DFT results

C7H5P (space group Pc); HSE06+D3; computed Eg 3.8 eV